amorphous indium gallium zinc oxide with an atomic ratio of In:Ga:Zn = 4:1:1, O atom (neighbours Ga at 2.04 Å (which has 5 O), In at 2.19 Å (4 O), In at 2.20 Å (4 O), In at 2.21 Å (5 O); 2.54 Å from the defect) at an O vacancy with one H 2.5 Å away (charge -1; as H on metal; the missing O was bonded to 4 In; the metals nearest to the vacant site are In at 1.9 Å, In at 2.0 Å, In at 2.0 Å, In at 2.4 Å and In at 3.7 Å) by DFT-r2SCAN (remark: such values missed their lab check; a learned potential made the glass; the structure isn't a minimum in HSE06; it may ionize in a larger cell; metals trap two of the electrons, and in HSE06 such forms are almost never as stable as charge +1; includes a lasting rearrangement of the glass) → electric quadrupole coupling constant C_Q of the O-17 nucleus -2.69 MHz, EFG asymmetry parameter η 0.32
Pt in #225, under [100] uniaxial tensile stress by DFT-r2SCAN (remark: a lower, probably false magnetic state was set aside) → strain perpendicular to both the pulling direction and [010] at 1% axial extension -0.4 %, strain perpendicular to both the pulling direction and [010] at 2.5% axial extension -1.0 %, strain perpendicular to both the pulling direction and [010] at 5% axial extension -1.9 %
F loss from WOF4* to give WOF3* and F* on the Si-terminated (112) facet of tetragonal-phase WSi2 already carrying 18.5 W adatoms per nm², in-plane cell area 1.24 nm² by r2SCAN+rVV10//rev-vdW-DF2 (remark: the same calculation in rev-vdW-DF2 missed its lab check on clean surfaces' barriers; an adsorbed state may be short-lived; it may split as it lands; the layer is metastable; only an estimate, as no saddle converged) → reaction barrier measured from the adsorbed reactant 0.01 eV
decomposition of *(CH3)2NNH2 to *N(CH3)2 and *NH2 on NH-modified Rh(111) (NH coverage 7.9 nm⁻²), in-plane cell area 1.01 nm² by optB88-vdW//rev-vdW-DF2 (remark: the same calculation in rev-vdW-DF2 missed its lab check on clean surfaces' barriers; the layer rearranges into a higher form than its reference, and a lower one may exist; it binds differently on the clean surface) → ETS(covered) − ETS(clean), both relative to the gas phase 1.96 eV
interface model of orthorhombic Hf0.5Zr0.5O2(100) on a-SiO2, Si atom (bonded to 4 O at 1.56 to 1.69 Å; 2.9 Å from the defect's centre; 1.0 Å into the amorphous SiO2 from the interface) at an O vacancy with added Cl (charge +1; 0.1 Å into the amorphous SiO2 from the interface) in a stack by r2SCAN ΔSCF on HSE06 geometries (remark: atoms' shifts narrowly missed their lab check; one small model of the interface; the alloy is an ordered stand-in; the frozen core made Si's shifts 12% too large in test molecules) → Si 2p binding energy shift with respect to the same atom without the defect 0.52 eV
alpha-Al2O3, calcium–carbon complex (Ca_Al–C_Al), charge +1, spin 1/2, about C1 symmetry, nucleus: O with 4 Al at 1.87 to 2.04 Å, 2.74 Å from the atom with the most spin by r2SCAN on HSE06 geometries (remark: a lower, rearranged state exists; in a test radical the isotropic part was over 25% off the all-electron value) → isotropic hyperfine interaction with the oxygen-17 nucleus -7.80 MHz, anisotropic part b of the ¹⁷O hyperfine interaction (A∥ = a_iso + 2b) -6.79 MHz
Cl at the Σ3 (111)[1-10] symmetric tilt grain boundary in bcc W, interstitial, 5.75 solute atoms per nm² by PBEsol + Landauer transport (remark: the same calculation in r2SCAN missed its lab check on pure metals' clean boundaries; the functionals differ widely on the added resistance; may not be converged) → change in specific resistance relative to the clean grain boundary 0.16 fΩ m², area-normalized resistance 1.57 fΩ m², mean probability of electron backscattering at the interface 59.3 %, Landauer conductance per unit area 0.3783 ×10¹⁵ S/m²
the reaction Mo(NH3)(PF3)3* → Mo(PF3)3* + NH3* on Mo/N-terminated β-Mo2N(001) by r2SCAN+rVV10//rev-vdW-DF2 (remark: this method puts whole depositions too far uphill; the program warned about an electronic state) → reaction energy relative to isolated adsorbed species, without coadsorbate interactions -0.39 eV
gas-phase dissociative ionization e⁻ + CrO2(OiPr)2 → CrO(OiPr)2 + O⁺ + 2 e⁻ by r2SCAN-D4//ωB97X-D3(BJ) (remark: not checked against measurements; the double hybrid and the other functionals disagree) → reaction threshold energy from thermochemistry at 0 K 19.02 eV
amorphous SiO2 with 4.1 OH per nm², reaction (O)2Al(OiPr)* + H2O → (O)2Al(OH)* + iPrOH (co-reactant's ligand exchange; following O-H* + AlMe2(OiPr) → O-AlMe(OiPr)* + CH4 and then O-H* + O-AlMe(OiPr)* → (O)2Al(OiPr)* + CH4; the grafted Al is bonded to two O, one OH and one Si of the surface), 1.45 nm² cell by HSE06-D3(BJ)//r2SCAN+rVV10 with a ωB97M-V cluster correction (remark: not checked against measurements; includes a rearrangement of the surface; one patch of a glass that a learned potential made) → adsorption energy E_ads of the reactant (negative = exothermic) -1.24 eV
reaction HCOOH* → HCO* + OH* on Ru(0001) precovered with 1.9 (MeCp) per nm², in-plane cell area 1.59 nm² by RPBE//rev-vdW-DF2 (remark: not checked against measurements; an adsorbed state may be short-lived) → reaction energy relative to isolated adsorbed species, without coadsorbate interactions -0.32 eV
diffusion of the pair of substitutional P and a vacancy on Ni sites along the Σ5 (310)[001] symmetric tilt grain boundary in CsCl-type NiAl by RPBE (remark: not checked against measurements; a path might leave an antisite behind; a lower path may exist) → [1-30] migration barrier 3.50 eV, lowest-direction migration energy relative to bulk -0.67 eV, migration barrier in the easiest direction minus the bulk's, plus the segregation energy -2.57 eV